Simulation summary

According to r²SCAN molecular dynamics, the recoil ejection of H from the surface of Si0.5Ge0.5(100)-(2×1), with one H on each dimer atom, then modified (added HF: 3.3 per nm²) (kick along the outward normal to the H atom, which has 1 H-Ge bond to the surface and lies 1.79 Å below the highest atom, 1.22 nm² cell at 0 K, one trajectory after a recoil of 3.356 eV) has a perpendicular kinetic energy E⊥ of H at 2.25 fs of 2.30 eV, a perpendicular kinetic energy E⊥ of H at 5.28 fs of 0.97 eV, a perpendicular kinetic energy E⊥ of H at 9.82 fs of 0.44 eV, a perpendicular kinetic energy E⊥ of H at 16.24 fs of 0.22 eV and a perpendicular kinetic energy E⊥ of H at 24.46 fs of 0.14 eV.